## SnHgTeSe (Cm)
LDA results
formation energy: -0.18 eV per atom

## GaInPSb (#160), fixed InGaAsSb cell
r²SCAN results
remark: without LO-TO splitting
highest zone-center phonon: 325 cm⁻¹

## Ga3NiLa2 (#25)
PET-OMat-S (machine-learned potential) results
volume: 22.6 Å³ per atom

## Zn3MnO4 (#215)
PBEsol+SOC results
density of states within about 0.4 eV of the Fermi level: 0.302 states/eV per atom
largest spin moment on one atom: 4.298 μB
largest orbital moment on one atom, in size: 0.002 μB